Computed values

We ran DFT (r2SCAN) on the polar Pca2₁ phase of HfO<sub>2</sub> with 6.25 cat.% Er and compensating vacancies on 1.56% of O sites ((001) film at -2% biaxial strain, one quasi-random Hf30Er2O63 cell, uniform polarization reversal with the polar and spacer layers swapping roles) (remark: the same calculation in r2SCAN+rVV10 missed its lab check; real films switch at far lower fields) and found that its intrinsic coercive field from the maximum slope of the switching path, forward is 15.1 MV/cm and its intrinsic coercive field for backward switching, from the steepest slope of the energy path is 11.9 MV/cm.
We ran DFT (PBEsol) on the polar Pca2₁ phase of HfO<sub>2</sub> with 12.5 cat.% Ho and compensating vacancies on 3.12% of O sites (stress-free, one quasi-random Hf28Ho4O62 cell, uniform polarization reversal through the tetragonal structure) (remark: the same calculation in r2SCAN+rVV10 missed its lab check; real films switch at far lower fields) and found that its intrinsic coercive field from the maximum slope of the switching path, forward is 9.1 MV/cm and its intrinsic coercive field for backward switching, from the steepest slope of the energy path is 2.8 MV/cm.
When the polar Pca2₁ phase of Hf<sub>0.5</sub>Zr<sub>0.5</sub>O<sub>2</sub> with 3.12 cat.% Be and compensating vacancies on 1.56% of O sites ((001) film at -2% biaxial strain, one quasi-random Zr16Hf15BeO63 cell, uniform polarization reversal through the tetragonal structure) is calculated with DFT (r2SCAN) (remark: the same calculation in r2SCAN+rVV10 missed its lab check; real films switch at far lower fields), the intrinsic coercive field from the maximum slope of the switching path, forward is 14.5 MV/cm and the intrinsic coercive field for backward switching, from the steepest slope of the energy path is 8.5 MV/cm.